At the r2SCAN+rVV10 level, the La<sub>4</sub>O<sub>2</sub>Si (11-23) surface [R-3m] shows a work function of 2.5 eV.

At the r2SCAN meta-GGA level, the TiW (010) surface [Cmmm] shows a work function of 4.4 eV.

At the r2SCAN meta-GGA level, the V<sub>3</sub>Zn (210) surface [Pm-3n] shows a work function of 4.2 eV.

At the r2SCAN+rVV10 level, the (110) surface of LiZr2Sb3 [P-4m2] shows a work function of 4.1 eV.

According to r2SCAN meta-GGA, the Cd<sub>6</sub>Nd (001) surface [P4/mmm] has a work function of 3.4 eV.

According to r2SCAN meta-GGA, the BPd<sub>3</sub> (021) surface [Pnma] has a work function of 4.8 eV.

According to r2SCAN meta-GGA, the (10-14) surface of YTaC2 [R-3m] has a work function of 3.7 eV.

At the r2SCAN meta-GGA level, the Cu<sub>3</sub>La<sub>2</sub>Pd<sub>4</sub> (110) surface [Cmce] shows a work function of 3.3 eV.

According to r2SCAN meta-GGA, the C<sub>3</sub>HfNb<sub>2</sub> (10-12) surface [P-3m1] has a work function of 3.5 eV.

At the r2SCAN meta-GGA level, the Bi<sub>3</sub>Ge<sub>3</sub>Y<sub>10</sub> (10-12) surface [P-62m] shows a work function of 3.3 eV.

At the r2SCAN meta-GGA level, the MgPtSr (001) surface [Pnma] shows a work function of 2.5 eV.

At the r2SCAN meta-GGA level, the (001) surface of Th5BS4 [I4/m] shows a work function of 2.4 eV.